Simulation summary

At the r²SCAN level, an O atom (bonded to 3 Ga at 1.86 to 1.94 Å) (the lower in coupling of 2 such) in am-Ga₂O₃ (melt-quench model no. 6, without defects) (remark: such values missed their lab check; a learned potential made the glass) shows a ¹⁷O quadrupole coupling constant (C_Q) of 5.38 MHz and an asymmetry parameter of the nuclear quadrupole interaction of 0.44.

According to r²SCAN, an O atom (bonded to 2 Ga and 1 Zn; 3.61 Å from the defect) at interstitial H (charge -1; as H on metal; nearest metals Zn at 1.6 Å, Zn at 1.8 Å, Ga at 2.8 Å, Zn at 2.9 Å and Zn at 2.9 Å) in a-GaZnO (Ga:Zn = 1:1) (remark: such values missed their lab check; a learned potential made the glass; usually not the lowest form at this charge) has a ¹⁷O quadrupole coupling constant (C_Q) of 4.04 MHz and an asymmetry parameter of the nuclear quadrupole interaction of 0.45.

According to LAK on r2SCAN geometries, an O atom (bonded to 1 In and 3 Zn; to 2 In and 2 Zn without the defect; 3.20 Å from the defect) at an O vacancy holding one H (charge +1; as H on metal; the missing O was bonded to 1 In and 3 Zn; nearest metals Zn at 2.0 Å, Zn at 2.1 Å, In at 2.4 Å, Zn at 2.8 Å and Zn at 3.4 Å) in a-InZnO (In:Zn = 1:3) (remark: such values missed their lab check; a learned potential made the glass) has a ¹⁷O quadrupole coupling constant (C_Q) of -1.53 MHz.

At the HSE06 on r2SCAN geometries level, an O atom (bonded to 1 In, 1 Ga and 1 Zn; 3.29 Å from the defect) at interstitial H (charge +1; as a hydroxyl; nearest metals Ga at 2.3 Å, In at 2.6 Å, Ga at 2.8 Å, Ga at 2.8 Å and Ga at 2.9 Å) in amorphous multicomponent oxide with In, Ga and Zn cations in a mole ratio of 1:2:1 (remark: such values missed their lab check; a learned potential made the glass) shows a ¹⁷O quadrupole coupling constant (C_Q) of 5.42 MHz.

At the LAK on r2SCAN geometries level, an O atom (bonded to 4 In; 2.98 Å from the defect) at an O vacancy (charge 0; the missing O was bonded to 4 In; nearest metals In at 2.0 Å, In at 2.1 Å, In at 2.3 Å, In at 2.8 Å and In at 3.4 Å) in am-In₂O₃ (remark: such values missed their lab check; a learned potential made the glass; the structure isn't a minimum in HSE06; it may ionize in a larger cell) shows a ¹⁷O quadrupole coupling constant (C_Q) of -2.32 MHz.

According to HSE06 on r2SCAN geometries, an O atom (bonded to 1 In and 2 Ga; to 2 In and 2 Ga without the defect; 2.50 Å from the defect) at interstitial H (charge -1; as a hydroxyl; nearest metals In at 2.6 Å, Ga at 2.6 Å, In at 2.6 Å, In at 2.6 Å and Ga at 2.9 Å) in amorphous In-Ga-Zn oxide (In:Ga:Zn = 3:2:1) (remark: such values missed their lab check; a learned potential made the glass; it may ionize in a larger cell; metals trap two of the electrons, and in HSE06 such forms are almost never as stable as charge +1) has a ¹⁷O quadrupole coupling constant (C_Q) of 5.37 MHz.

According to HSE06 on r2SCAN geometries, an O atom (bonded to 2 Ga and 2 Zn at 1.87 to 2.20 Å) in amorphous multicomponent oxide with In, Ga and Zn cations in a mole ratio of 1:4:1 (melt-quench model no. 4, without defects) (remark: such values missed their lab check; a learned potential made the glass) has a ¹⁷O quadrupole coupling constant (C_Q) of -4.10 MHz.

At the HSE06 on r2SCAN geometries level, an O atom (bonded to 2 In and 2 Zn; 3.68 Å from the defect) at interstitial H (charge -1; as a hydroxyl; nearest metals Zn at 2.2 Å, In at 2.4 Å, Zn at 2.4 Å, Zn at 2.7 Å and Zn at 3.0 Å) in amorphous multicomponent oxide with In, Ga and Zn cations in a mole ratio of 1:1:2 (remark: such values missed their lab check; a learned potential made the glass; it may ionize in a larger cell; metals trap two of the electrons, and in HSE06 such forms are almost never as stable as charge +1) shows a ¹⁷O quadrupole coupling constant (C_Q) of -3.89 MHz.

According to HSE06 on r2SCAN geometries, an O atom (bonded to 3 In at 2.11 Å) in a-InZnO (In:Zn = 5:1) (melt-quench model no. 5, without defects) (remark: such values missed their lab check; a learned potential made the glass) has a ¹⁷O quadrupole coupling constant (C_Q) of 3.54 MHz.

According to HSE06 on r2SCAN geometries, an O atom (bonded to 4 In; 3.53 Å from the defect) at an O vacancy (charge +2; the missing O was bonded to 2 In and 2 Zn; nearest metals Zn at 2.0 Å, In at 2.2 Å, Zn at 2.3 Å, In at 2.4 Å and In at 3.6 Å) in amorphous In-Zn oxide (In:Zn = 2:1) (remark: such values missed their lab check; a learned potential made the glass; includes a lasting rearrangement of the glass) has a ¹⁷O quadrupole coupling constant (C_Q) of 1.96 MHz.

At the r²SCAN level, an O atom (neighbours Ga at 1.89 Å (which has 4 O), Zn at 1.91 Å (3 O), Zn at 2.09 Å (4 O), In at 2.33 Å (4 O); 3.5 Å from the defect) at an O vacancy holding one H (charge -1; as H on metal; the missing O was bonded to 3 In; nearest metals In at 1.7 Å, In at 1.8 Å, In at 2.2 Å, Zn at 3.1 Å and In at 3.2 Å) in am-InGaZnO₄ (remark: such values missed their lab check; a learned potential made the glass; it may ionize in a larger cell; metals trap two of the electrons, and in HSE06 such forms are almost never as stable as charge +1) shows a ¹⁷O quadrupole coupling constant (C_Q) of 2.96 MHz and an asymmetry parameter of the nuclear quadrupole interaction of 0.23.

At the r²SCAN level, an O atom (bonded to 2 In and 1 Ga; 1.98 Å from the defect) at interstitial H (charge +1; as a hydroxyl; nearest metals In at 2.5 Å, In at 2.7 Å, Ga at 2.7 Å, In at 2.7 Å and In at 2.9 Å) in a-InGaO (In:Ga = 2:1) (remark: such values missed their lab check; a learned potential made the glass) shows a ¹⁷O quadrupole coupling constant (C_Q) of 3.83 MHz and an asymmetry parameter of the nuclear quadrupole interaction of 0.62.